{"formula": "bare Ru(0001) surface", "case": "band of the antisymmetric C-H stretch of CH3 bonded to Ga (4 modes per cell) at the reacting site after the step GaMe3 → GaMe2* + Me*, lateral cell size 1.0 nm²", "xc": "rev-vdW-DF2", "remark": "not checked against measurements; the product may have lower forms", "IR band intensity per simulation cell (electric field along the surface normal) [km/mol]": 3.0}
{"formula": "(101) surface of α-cristobalite SiO2 with 4.9 Q³ silanols/nm²", "case": "band of the B-O stretch of O bonded to B and Hf (mixed with the B-O stretch of OH bonded to B and Hf; B-O stretch of O bonded to B and Si; one mode per cell) at the reacting site after the step B-O-H* + HfCl4 → B-O-HfCl3* + HCl (earlier: BCl3 binds at O-H and loses Cl as HCl, then H2O replaces the grafted group's Cl with OH, releasing HCl (twice)), lateral cell size 1.6 nm²", "xc": "rev-vdW-DF2", "remark": "not checked against measurements; the product may have lower forms", "IR band intensity per simulation cell (electric field along the surface normal) [km/mol]": 54}
{"formula": "(0001)-oriented β-Si3N4 with 6.0 NH2 and 6.0 NH surface species per nm²", "case": "band of the scissor of NH2 bonded to Si (mixed with the scissor of NH2 bonded to Hf; scissor of NH2 bonded to Hf and Si; 4 modes per cell) at the reacting site after the step N-HfCl(NH2)2* + NH3 → N-Hf(NH2)3* + HCl (earlier: HfCl4 binds at N-H and loses Cl as HCl, then NH3 replaces the grafted group's Cl with NH2, releasing HCl (twice)), lateral cell size 1.5 nm²", "xc": "DFT-PBEsol", "remark": "not checked against measurements; the product may have lower forms", "IR band intensity per simulation cell (electric field along the surface normal) [km/mol]": 78}
{"formula": "a-InGaZnO4 terminated by OH at an areal density of 6.9 nm⁻²", "case": "band of the O-H stretch of hydrogen-bonded OH bonded to Al and In (one mode per cell) at the reacting site after the step O-AlCl2* + H2O → O-AlCl(OH)* + HCl (earlier: AlCl3 monomer binds at O-H and loses Cl as HCl), lateral cell size 1.2 nm²", "xc": "DFT-PBEsol", "remark": "not checked against measurements; one small patch, and a learned potential made the glass; the product may have lower forms", "IR band intensity per simulation cell (electric field along the surface normal) [km/mol]": 190}
{"formula": "clean Si(001)-2×1", "case": "band of the O-H stretch of OH bonded to Ge (one mode per cell) at the reacting site after the step H2O(g) → OH* + H* (at neighbouring atoms of two dimers in one row (bare Ge and bare Ge)), 2.4 nm² cell", "xc": "rev-vdW-DF2", "remark": "not checked against measurements; the product may have lower forms", "IR band intensity per simulation cell (electric field along the surface normal) [km/mol]": 2.5}